Computed values

With r2SCAN-L, we obtain for V$_{2}$PtC (No. 160) a density of states within about 0.2 eV of the Fermi energy of 0.748 states/eV per atom and an average Fermi velocity of 2.853 10⁵ m/s.

With PBEsol, we obtain for ZnAl$_{6}$SnN$_{8}$ (No. 111) a bulk modulus B of 186 GPa.

Calculations on BaCdLa2O5 (Immm) (on the lattice of BaMgLa2O5) with r2SCAN+D3(BJ)-ATM yield a lowest zone-center optical phonon frequency (negative if imaginary) of -214.3 cm-1, an average high-frequency dielectric constant of 4.458 and a directionally averaged long-wavelength refractive index of 2.111.

With PBEsol, we obtain for Cd$_{2}$Hg$_{2}$ZnSe$_{5}$ (No. 8) a heat of formation of -0.4 eV atom⁻¹.

With SevenNet-0+D3(BJ) (machine-learned potential), we obtain for ThSF$_{2}$ (No. 59) a volume of 16 Å³/atom.

Calculations on Fr2AgAsCl6 (Fm-3m) (+2.4% biaxial strain in the (001) plane, other dimensions held) with MS-B86bl yield a theoretical energy gap of 1.6 eV.

Calculations on TiPtCuZn (No. 119) with r2SCAN+rVV10 yield a density of states within about 0.2 eV of the Fermi energy of 0.704 states/eV per atom and an average Fermi velocity of 3.375 10⁵ m/s.

With r2SCAN+D3(BJ)-ATM, we obtain for Na$_{2}$SnCl$_{6}$ (No. 162) a static ε$_{r}$ of 6.

Calculations on Mg$_{2}$H$_{2}$O$_{3}$ (No. 164) with PET-OMAD-S+D3(BJ) (machine-learned potential) yield a volume of 8 Å³/atom.

Calculations on WIr$_{2}$Ni (No. 139) with PBEsol yield a heat of formation of -0.2 eV atom⁻¹.

Calculations on NiAu2CuSn2 (Immm) (at 4 GPa) with HSE06 yield a lowest zone-center optical phonon frequency (negative if imaginary) of 49.33 cm-1.

Calculations on H$_{4}$SnP$_{2}$F$_{2}$ (No. 12) (-2% (001) biaxial strain) with r2SCAN+D3(BJ) yield a lowest zone-center optical phonon frequency (negative if imaginary) of 62.17 cm-1.